{"compound": "hexagonal Mg₂O₃Zn", "space_group": "#187", "method": "SCAN", "calculated lowest direct bandgap [eV]": 2.923}
{"compound": "monoclinic Br₄Cl₂Rb₂Ti", "space_group": "#12", "method": "HISS", "calculated lowest direct bandgap [eV]": 3.296}
{"compound": "ZrSn3S7Se", "space_group": "P3m1", "system": "+2.25% shear strain between [11-20] and [1-100]", "method": "HSE06+D3(BJ)", "calculated lowest direct bandgap [eV]": 1.712, "strain energy [meV/atom]": 1.891, "τ [GPa]": 1.223}
{"compound": "monoclinic AsCoO₄", "space_group": "#12", "system": "(100)-plane biaxial strain: +1.2%", "method": "LDA+U", "calculated lowest direct bandgap [eV]": 1.993}